formula; space group; method; result
Ir5CuAl4; P4/mmm; SevenNet-0 (machine-learned potential); "elastic constant C44 69.79 GPa; ν_H 0.428; polycrystalline longitudinal elastic wave velocity v_l 4.726 km s⁻¹; aggregate shear-wave velocity V_S 1.674 km s⁻¹; Debye temperature Θ_D from the average sound velocity 236.7 K"
ZrPtZnIn; F-43m; DFT-PBEsol; "elastic constant C44 67.73 GPa; ν_H 0.381; polycrystalline longitudinal elastic wave velocity v_l 4.189 km s⁻¹; aggregate shear-wave velocity V_S 1.835 km s⁻¹; Debye temperature Θ_D from the average sound velocity 237.5 K"
CoMg8; P-62m; PET-OMat-S (machine-learned potential); "elastic constant C44 20.63 GPa; highest Γ-point phonon frequency of the simulation cell 255.8 1/cm; ν_H 0.275; polycrystalline longitudinal elastic wave velocity v_l 5.268 km s⁻¹; aggregate shear-wave velocity V_S 2.935 km s⁻¹; Debye temperature Θ_D from the average sound velocity 353.4 K"
V2Ta3Nb2C7; R3m; PET-OMAD-S (machine-learned potential); "elastic constant C44 198.2 GPa; ν_H 0.265"
Ru4IrNiAl4; P4mm; SevenNet-0 (machine-learned potential); "elastic constant C44 73.41 GPa; ν_H 0.374; polycrystalline longitudinal elastic wave velocity v_l 5.443 km s⁻¹; aggregate shear-wave velocity V_S 2.445 km s⁻¹; Debye temperature Θ_D from the average sound velocity 345.6 K"
Cr4AlGeC2; P-6m2; SevenNet-l3i5 (machine-learned potential); "elastic constant C44 36.70 GPa; ν_H 0.357; polycrystalline longitudinal elastic wave velocity v_l 5.837 km s⁻¹; aggregate shear-wave velocity V_S 2.756 km s⁻¹; Debye temperature Θ_D from the average sound velocity 413.3 K"
Cs2MgBr4; I4/mmm; revPBE0; "elastic constant C44 4.21 GPa; highest Γ-point phonon frequency of the simulation cell 222.0 1/cm; ν_H 0.273; polycrystalline longitudinal elastic wave velocity v_l 2.372 km s⁻¹; aggregate shear-wave velocity V_S 1.326 km s⁻¹; Debye temperature Θ_D from the average sound velocity 129.0 K"
Hg3STe2; I-4m2; DFT-PBEsol; "elastic constant C44 18.23 GPa; ν_H 0.368; polycrystalline longitudinal elastic wave velocity v_l 2.870 km s⁻¹; aggregate shear-wave velocity V_S 1.313 km s⁻¹; Debye temperature Θ_D from the average sound velocity 139.6 K"
YPd2ZnGa2; P-3m1; PET-OMat-S (machine-learned potential); "elastic constant C44 36.10 GPa; ν_H 0.365; polycrystalline longitudinal elastic wave velocity v_l 4.128 km s⁻¹; aggregate shear-wave velocity V_S 1.902 km s⁻¹; Debye temperature Θ_D from the average sound velocity 243.8 K"
thallium antimony telluride; C2/m; SevenNet-l3i5 (machine-learned potential); "elastic constant C44 17.11 GPa; ν_H 0.312; polycrystalline longitudinal elastic wave velocity v_l 2.519 km s⁻¹; aggregate shear-wave velocity V_S 1.317 km s⁻¹; Debye temperature Θ_D from the average sound velocity 134.4 K"
HfTi2TaN4; P3m1; PET-MAD-S 1.6 (machine-learned potential); "elastic constant C44 162.8 GPa; ν_H 0.190"
Rh2Pd3; R-3m; PET-OMat-S (machine-learned potential); "elastic constant C44 53.85 GPa; ν_H 0.334; polycrystalline longitudinal elastic wave velocity v_l 4.829 km s⁻¹; aggregate shear-wave velocity V_S 2.409 km s⁻¹; Debye temperature Θ_D from the average sound velocity 328.0 K"